PET-OMAD-S (machine-learned potential) predicts that InAl2BN4 [P-42m] (+3.6% uniaxial strain along [001]) has a mean lattice thermal conductivity at 300 K of 42.03 W/(m K), a lattice thermal conductivity across the c axis at 300 K of 43.61 W/(m K), a lattice thermal conductivity along the c axis at 300 K of 38.86 W/(m K) and a mean lattice thermal conductivity at 300 K with a single isotope of each element of 42.37 W/(m K). DFT-PBEsol predicts that PbMgC2O6 [R-3] has a bulk modulus of 88 GPa.